DFT results

Compound & Space group & System & Method & Remark & Result \\
\hline
Al vacancy on the Al/Ni-terminated (211) surface of CsCl-type NiAl & - & ideal, unreconstructed surface & GGA-PBEsol & not checked against measurements & ΔE$_{f}$^eff vs. stoichiometric bulk at 300 °C 0.74 eV \\
zinc-blende SiGe & F-43m & P on Si's site, an ordered alloy, charge +1, atom: Ge with 1 P at 2.41 Å and 3 Si at 2.41 Å, 2.4 Å from the defect & HSE06 ΔSCF on r²SCAN geometries & such values missed their lab check; metastable, as the same atoms form a lower defect; one k-point can split like atoms by about 0.3 eV & Ge 2p core-level shift relative to the perfect crystal 0.72 eV \\
gaseous SiH2(OtBu) & - & name: (tert-butoxo)dihydridosilicon & binary-encounter-Bethe (BEB) theory on Hartree-Fock orbitals with an ωB97M-V threshold & not checked against measurements & electron-impact total ionization cross section (TICS) at 50 eV 14.5 Å²; electron-impact total ionization cross section (TICS) at 70 eV 15.4 Å²; electron-impact total ionization cross section (TICS) at 100 eV 15.1 Å²; electron-impact total ionization cross section (TICS) at 200 eV 12.0 Å²; electron-impact total ionization cross section (TICS) at 500 eV 7.02 Å²; electron-impact total ionization cross section (TICS) at 1000 eV 4.25 Å² \\
wurtzite ZnO doped with La (12.5% of cation sites), charge-compensated by cation vacancies (6.25% of cation sites) & - & zero stress, one Zn$_{39}$La$_{6}$O$_{48}$ special quasirandom structure (SQS), single-domain & r²SCAN & the same calculation in r2SCAN+rVV10 missed its lab check & d$_{33}$,f of a substrate-clamped film along the c axis 7.81 pm/V \\
a 5-atom Mo cluster on monolayer 1T-SnS2 & - & lowest heaped or upright form & r²SCAN+rVV10 & - & minimum Mo-Mo interatomic distance in the cluster 2.21 angstrom; nearest-neighbour distance to surface S 2.30 angstrom; Σq_Bader over the cluster atoms 2.75 e; μ$_{spin}$(cluster), Hirshfeld 1.1 Bohr magnetons; cluster–support adhesion energy, E$_{adh}$ (gas-phase cluster fixed in the adsorbed geometry as reference, positive for binding) 9.70 eV \\
gas-phase dissociative electron attachment e⁻ + ZrCl4(NHMe2) → ZrCl4⁻ + HNMe2 & - & - & PBE0-D3(BJ)//ωB97X-D3(BJ) & not checked against measurements & thermodynamic threshold (T = 0 K) -0.52 eV \\
amorphous InGaZnO$_{4}$ with a surface OH density of 6.9 nm⁻² & - & C atom (in C6H18HfN3; bonded to 3 H and N; C-N 1.47 Å) of the adsorbed product of the step O-H* + Hf(NMe2)4 → O-Hf(NMe2)3* + HNMe2, surface coverage 0.86 nm⁻² & PBEsol ΔSCF on r²SCAN+rVV10 geometries & not checked against measurements; one small patch, and a learned potential made the glass; the surface is metastable, as it has a lower form; the product may have lower forms & C 1s binding energy minus that of C bonded to 3 H and one N in Hf(NMe2)4 gas -0.29 eV \\
W & No. 229 & In solute substituting for W at the screw dislocation with Burgers vector 1/2⟨111⟩, b = 1/2⟨111⟩, line direction ⟨111⟩, defect spacing of 8.2 Å along the line & r²SCAN on PBEsol geometries & this method missed its lab check & segregation energy to the dislocation, sign chosen so that positive means attraction 0.80 eV \\
Al(C$_{2}$H$_{5}$)$_{2}$(C5H7O2) at the Al/Ir-terminated IrAl (110) surface & - & acac: acetylacetonate & rev-vdW-DF2 & this method missed its lab check on binding energies; a bond is so stretched that an adsorbate may be little more than its pieces & ΔG of adsorption at 200 °C and a pressure of 10 Pa, harmonic adsorbate model -0.18 eV; ΔG of adsorption at 300 °C and a pressure of 10 Pa, harmonic adsorbate model 0.20 eV; ΔG of adsorption at 400 °C and a pressure of 10 Pa, harmonic adsorbate model 0.58 eV \\
(2×1)-reconstructed Si(100) surface with each dimer atom capped by a single H & - & band of the rock of CH3 bonded to Si (mixed with the antisymmetric Si-C stretch of CH3 bonded to Si; the 3rd highest in wavenumber of 3 such; 3 modes per cell) at the reacting site after the step Si-H* + SiMe3(NMe2) → Si-SiMe3* + HNMe2, 1.2 nm² supercell & r²SCAN+rVV10 & not checked against measurements; this method's intensities are noisy on Si and Ge, and weak ones by twofold or more; the product may have lower forms & IR band intensity per simulation cell (electric field along the surface normal) 0.4 km/mol \\
the gas-phase reaction Ag(hfac)(thf) → Ag(hfac) + THF & - & hfac: hexafluoroacetylacetonato, thf: tetrahydrofuran & ωB97M(2)//PBE0-D3(BJ) & not checked against measurements & BDE_298 82.7 kJ/mol \\
aqueous germanium–germanium bond oxidation in the Ge(GeH$_{3}$)$_{3}$–GeH$_{3}$ cluster model of Ge with peracetic acid as the oxidant & - & one-step oxidation, [etchant] = 1 M, 3 extra explicit H2O & ωB97M-V/C-PCM//B3LYP-D4 & this method missed its lab check; the change with temperature is unreliable; B3LYP-D4 and ωB97M-V disagree, so the saddle may be misplaced; probably too high, as this functional overestimates saddles with a long O-O bond; ωB97M-V's barriers for Ge and SiGe are far above those from measured etch rates & common logarithm of the transition-state theory (TST) rate per bond per second in 1 molar etchant at 80 °C -14.1 \\
hydroxylated ZrO$_{2}$($\bar{1}$11) in the monoclinic phase, with 4.5 bridging OH/nm² & - & HfCl4 adsorbed on a full inhibitor layer of acetylacetone (enol) (bound by Hacac + OH* → C5H7O2* + H2O; 3.0 per nm²), 1.33 nm² surface unit cell & ωB97M-V//r²SCAN+rVV10 & not checked against measurements; the adsorbed precursor has a lower state, perhaps behind a barrier & adsorption energy of the intact molecule, negative when bound -0.42 eV \\
Al$_{0.25}$Ga$_{0.75}$N with Si$_{3}$N$_{4}$ films on its polar faces & - & Si dangling bond (backed by three N) (charge 0; spin moment 1 μB; 1.0 Å into the amorphous Si3N4 from the interface at the N face (000-1) of Al0.25Ga0.75N; nearest its centre are Si at 0.0 Å, N at 1.8 Å and N at 1.8 Å) in a stack & PBEsol on HSE06 geometries & atoms' shifts narrowly missed their lab check; one small model of the interface & initial-state Si 2p XPS shift produced by the defect at a single atomic site 0.0 Å from its center 0.15 eV; initial-state ΔBE(N 1s) due to the defect (avg. of 3 atoms, 1.8 Å from defect center) 0.07 eV; initial-state Si 2p XPS shift produced by the defect at a single atomic site 2.7 Å from its center 0.03 eV; initial-state N 1s XPS shift produced by the defect at a single atomic site 2.7 Å from its center 0.10 eV; initial-state Si 2p XPS shift produced by the defect at a single atomic site 2.9 Å from its center 0.02 eV; initial-state Ga 2p XPS shift produced by the defect at a single atomic site 3.0 Å from its center 0.02 eV \\
[Ru(C$_{6}$H$_{4}$O$_{2}$)(H$_{2}$O)$_{4}$]⁺(aq) & - & octahedral, doublet, ligand bound by 2 phenolic O; ligand, in any protonation state: catecholate & B3LYP-D4/C-PCM with 12 explicit outer waters & - & mean bond length from Ru to the ligand's phenolic O 2.002 Å; mean bond length ⟨Ru–O$_{w}$⟩ 2.103 angstrom; number of hydrogen bonds donated to outer-sphere water molecules 8; number of hydrogen bonds accepted from outer-sphere water molecules 5 \\
clean anatase TiO$_{2}$(101) surface & - & ordered monolayer of the sulfonic acid C8H18O3S (R-SO3H → RSO3* + H*, R = octyl, H* on a surface anion) & optB88-vdW on rev-vdW-DF2 geometries & not checked against measurements; a small difference, which magnifies errors & reaction energy ΔE$_{r}$ per molecule inserted into the monolayer (from 2.58 to 3.45 molecules/nm², negative if downhill) -2.6 eV; reaction energy ΔE$_{r}$ per molecule inserted into the monolayer (from 3.45 to 5.17 molecules/nm², negative if downhill) -1.8 eV \\
one Al atom replacing W in the W(110)/a-HfO$_{2}$/W(110) structure with 6.2 added O per nm² & - & at interface 1 in the electrode's terminating plane, bound to 2 O + 6 W, defect density 8.8×10¹³ per cm² & LAK & one site in one model; includes a wider rearrangement of the stack; only its sign was checked against measurements & ΔSBH for electrons (positive = increase in effective work function) 0.01 eV \\
amorphous In-Ga oxide (In:Ga = 1:1) & - & O atom (bonded to 1 In and 2 Ga; 3.39 Å from the defect) at an O vacancy holding two H (charge +2; as one H on metal and a hydroxyl; the missing O was bonded to 1 In and 2 Ga; nearest metals Ga at 1.6 Å, In at 2.1 Å, Ga at 2.7 Å, Ga at 3.0 Å and In at 3.2 Å) & LAK on r²SCAN geometries & such values missed their lab check; a learned potential made the glass & C_Q (e²qQ/h) of ¹⁷O 5.42 MHz \\
reaction Ti(N(CH3)2)2(NH2)* → Ti(HN(CH3)2)(N(CH3)2)(NH)* on N/Ti-terminated TiN(100) & - & - & optB88-vdW//rev-vdW-DF2 & the same calculation in rev-vdW-DF2 missed its lab check & forward activation barrier from the adsorbed reactant 1.49 eV \\
OH-terminated amorphous HfO$_{2}$ (6.7 OH nm⁻²) & - & inhibitor layer of pivalic acid (bound by tBuCOOH + OH* → C5H9O2* + H2O), 1.19 nm² surface unit cell & rev-vdW-DF2//r²SCAN+rVV10 & r2SCAN+rVV10 missed its lab check on layers' densities and losses; one patch of a glass that a learned potential made & reaction energy per newly adsorbed molecule as the surface density rises from 0 to 0.8 molecules/nm² -0.62 eV; reaction energy per newly adsorbed molecule as the surface density rises from 0.8 to 1.7 molecules/nm² -0.73 eV; reaction energy per newly adsorbed molecule as the surface density rises from 1.7 to 2.5 molecules/nm² -0.67 eV; reaction energy per newly adsorbed molecule as the surface density rises from 2.5 to 3.3 molecules/nm² -0.56 eV; reaction energy per newly adsorbed molecule as the surface density rises from 3.3 to 4.2 molecules/nm² 0.72 eV \\
wurtzite AlN & No. 186 & Mo-for-Al substitution & r²SCAN with HSE06 band edges & less sure for a partly filled d or f shell; the host's gap may be too narrow & (−/2−) charge transition level above the VBM 5.16 eV; (−/2−) charge transition level below the CBM 0.44 eV \\
amorphous SiO2 with 4.1 OH per nm² & - & reaction O-H* + HfCp2Cl2 → O-Hf(C5H5)2Cl* + HCl (HfCp2Cl2 = dichlorobis(cyclopentadienyl)hafnium), 1.45 nm² cell & r²SCAN+rVV10 & this method missed its lab check on barriers; a lower path may exist; one patch of a glass that a learned potential made; the adsorbed and transition states count from slightly different forms of the surface; the slab has a lower form & surface reaction barrier starting from the adsorbed state 0.87 eV \\
amorphous phase of In-Ga-Zn-O with 2:1:3 cation stoichiometry & - & O atom (bonded to 2 Ga and 1 Zn at 1.84 to 2.05 Å), pristine structure from quench run 2 & HSE06 on r²SCAN geometries & such values missed their lab check; a learned potential made the glass & C_Q (e²qQ/h) of ¹⁷O -4.43 MHz \\
Pb2ZrTiO6 & R3m & F on O's site, on the 9b site with 1 Ti + 1 Zr neighbours at a mean 2.05 Å & r²SCAN & - & closest fluorine–titanium distance, charge state +1 2.12 angstrom; fluorine displacement from the lattice site in the +1 charge state 0.08 angstrom; closest fluorine–titanium distance, charge state 0 2.08 angstrom; fluorine displacement from the lattice site in the 0 charge state 0.11 angstrom \\